DFT results

Formula; Case; Method; Remark; Result
ZB ZnS(110) at a coverage of 1 H2S per top-layer Zn (2/3 as H2S*, 1/3 as SH* + H*); band of the symmetric S-H stretch of hydrogen-bonded SH2 bonded to Zn (one mode per cell) at the reacting site after the step S-H* + MoO2Cl2 → S-MoO2Cl* + HCl, 1.2 nm² surface cell; DFT (PBEsol); "not checked against measurements; the product may have lower forms"; per-cell infrared absorption intensity for light polarized normal to the surface 13 km/mol
monoclinic HfO2(-111) ALD starting surface with 2.3 terminal hydroxyls and 2.3 bridging hydroxyls (OH) per nm²; "reaction O-H* + O-Hf(OtBu)3* → (O)2Hf(OtBu)2* + tBuOH (later ligand exchange; following O-H* + Hf(OtBu)4 → O-Hf(OtBu)3* + tBuOH; the grafted Hf is bonded to two O of the surface), 1.31 nm² supercell"; r2SCAN+rVV10; "not checked against measurements; may be largely strain"; reaction energy ΔE before by-product desorption, products adsorbed 1.25 eV
NH3* → NH2* + H* on Cp-precovered Ir(111) (1.2 Cp/nm²); supercell area of 1.61 nm²; optB88-vdW//rev-vdW-DF2; "the same calculation in rev-vdW-DF2 missed its lab check on clean surfaces' barriers; any barrier to entering the layer is left out"; transition-state energy referenced to the vapour-phase reactant 0.23 eV
decomposition of SiH3CH3* to SiH2CH3* + H* on Co/Si-terminated CoSi(100) preloaded with 1.9 (EtCp)/nm²; supercell area of 1.56 nm²; r2SCAN+rVV10//rev-vdW-DF2; "the same calculation in rev-vdW-DF2 missed its lab check on clean surfaces' barriers; the slab's lower magnetic state isn't used"; "reverse barrier referenced to the products adsorbed separately 0.52 eV; transition-state energy referenced to the vapour-phase reactant -1.20 eV"
isolated Rh atom dissolved in low-density a-SiO2; defect charge -1, energetically preferred site of each cell, arithmetic mean over cells; r2SCAN meta-GGA; "this method missed its lab check; the glass is a bond-switching model"; nearest-neighbor distance of Rh 2.01 Å
amorphous phase of In-Ga-Zn-O with 3:2:1 cation stoichiometry; "O atom (of a hydroxyl; neighbours Ga at 1.93 Å (which has 4 O), In at 2.33 Å (6 O), In at 2.60 Å (6 O); H at 0.973 Å; 0.97 Å from the defect) at interstitial H (charge +1; as a hydroxyl; nearest metals Ga at 2.4 Å, Zn at 2.7 Å, In at 2.7 Å, Ga at 2.8 Å and In at 3.2 Å)"; r2SCAN with a full core hole; "such values missed their lab check; a learned potential made the glass"; "O K-edge absorption onset shift relative to the same atom without the defect 2.01 eV; shift of the intensity-weighted mean energy of the O K-edge absorption vs. the same atom with the defect absent 0.76 eV"
near-interface H-decorated P_C defect in the polar-face SiO2/4H-SiC stack; 3.8 Å inside 4H-SiC from interface 1, SiO2/4H-SiC on the (0001) Si face; r2SCAN meta-GGA; "one site in one model; the passivant doesn't stay bonded at the defect; the same calculation in HSE06 missed its lab check"; (+2/0) charge transition level above the VBM of 4H-SiC 0.97 eV
HfO2/Si(001); "O atom (bonded to 3 Hf at 2.00 to 2.17 Å; 3.5 Å from the defect's centre; 2.9 Å into the amorphous HfO2 from the interface) at an O vacancy with added H (charge +3; 0.5 Å into the amorphous HfO2 from the interface) in a stack"; HSE06 hybrid DFT; "one small model of the interface; includes a wider rearrangement of the stack; atoms move off their sites; the passivant doesn't stay bonded at the defect"; q_IAO(O) in the ground state -0.75 e